DFT results

* (11-20) Cd5S2SeTe2 surface [R3m], 6.5 Å thick layer: DFT (PBEsol) calculated band gap 1.49 eV
* Ba2KNa3O8Sn2 [P1]: HSE06@PBE calculated band gap 3.15 eV